Calculated properties

With WC, we obtain for MgZnS2 (R3m) a computed minimum direct band gap of 2.332 eV.
Calculations on ScCu2AlO4 (P-3m1) with LDA yield a V/N of 11 Å³/atom.
With LDA (VWN), we obtain for Ta2MoPd (P4/mmm) a DOS within ~0.2 eV of E_F of 0.835 states/eV per atom and an average Fermi velocity of 4.210 10⁵ m/s.
With PBEsol, we obtain for CaPdF6 (Fm-3m) (on the lattice of SrPdF6) (remark: without LO-TO splitting) a top zone-centre optical mode of 554 1/cm.
Calculations on IrRhAl4 (C2/m) with r²SCAN+SOC yield a V/N of 14 Å³/atom.
With r2SCAN, we obtain for CaY2O4 (Fd-3m) a formation enthalpy of -3.6 eV atom⁻¹.
Calculations on LaRuGe (P6_3/mmc) with PBEsol yield a V/N of 22 Å³/atom.
With PBEsol, we obtain for SrGaB2O6 (R-3) a DOS within ~0.2 eV of E_F of 0.704 states/eV per atom, a G_VRH of 41.27 GPa, a VRH-averaged elastic modulus E of 109.8 GPa, a c11 of 215.8 GPa, a c12 of 88.31 GPa and a c13 of 78.24 GPa.
With PBEsol+DMFT, we obtain for Mn5Si (Cmmm) (at 8 GPa) a largest long-lived d-shell local moment in the paramagnetic state of 2.202 Bohr magnetons and a largest instantaneous d-shell magnetic moment of 2.711 Bohr magnetons.
Calculations on SrBaNI (P-6m2) with PBEsol+D3(BJ) yield a V/N of 27 Å³/atom.
Calculations on Ga5NAs4 (Imm2) with r2SCAN yield a DOS within ~0.2 eV of E_F of 0.013 states/eV per atom.
With DD-RSH-CAM, we obtain for B2PAs (P-4m2) (at 16 GPa) a computed bandgap energy of 1.7 eV.